Simulation summary

Crystal, Case, Theory, Remark, Thermodynamic threshold energy at 0 K [eV]
gas-phase dissociative ionization e⁻ + InH3(NMe3) → InH2(NMe3) + H⁺ + 2 e⁻, -, CCSD(T)//ωB97X-D3(BJ), not checked against measurements, 16.80
the gas-phase dissociative ionization e⁻ + C2H5 → CH3⁺ + CH2 + 2 e⁻, parent molecule: ethyl radical, PBE0-D3(BJ)//ωB97X-D3(BJ), not checked against measurements, 14.25
the gas-phase dissociative ionization e⁻ + InH2Me → InHMe⁺ + H + 2 e⁻, -, ωB97M-V//ωB97X-D3(BJ), not checked against measurements, 9.27
the gas-phase ion-pair formation e⁻ + Ru(allyl)(CO) → Ru(CO)⁺ + allyl⁻ + e⁻, -, ωB97M-V//ωB97X-D3(BJ), not checked against measurements, 9.76
gas-phase dissociative ionization e⁻ + Cr(acac) → Cr + acac⁺ (rearranged) + 2 e⁻, acac: acetylacetonato, PBE0-D3(BJ)//ωB97X-D3(BJ), not checked against measurements, 11.68
gas-phase dissociative ionization e⁻ + GaMe2(OiPr) → GaMe(OiPr) + CH3⁺ + 2 e⁻, -, r2SCAN-D4//ωB97X-D3(BJ), not checked against measurements, 13.07
the gas-phase dissociative ionization e⁻ + InMe2(NSi2H6) → InMe(NSi2H6) + CH3⁺ + 2 e⁻, -, ωB97M-V//ωB97X-D3(BJ), not checked against measurements, 12.48
gas-phase dissociative ionization e⁻ + MnMe(CO) → Mn(CO) + CH3⁺ + 2 e⁻, -, r2SCAN-D4//ωB97X-D3(BJ), "not checked against measurements; a structure keeps a stray imaginary mode; a ligand is only loosely held, with no true bond", 12.98